Crystal; Case; Theory; Remark; Nuclear quadrupole coupling constant C_Q of ¹⁷O [MHz]
amorphous InGaZnO4 generated with a cooling rate of 270 K/ps; "O atom (bonded to 1 In, 1 Ga and 1 Zn; to 1 Ga and 2 Zn without the defect; 2.88 Å from the defect) at interstitial H (charge -1; as H on metal; nearest metals Zn at 1.6 Å, In at 1.8 Å, Zn at 3.0 Å, Ga at 3.2 Å and In at 3.3 Å)"; LAK on r2SCAN geometries; "such values missed their lab check; a learned potential made the glass; usually not the lowest form at this charge; includes a lasting rearrangement of the glass; the sign means little, as η is near 1"; 3.92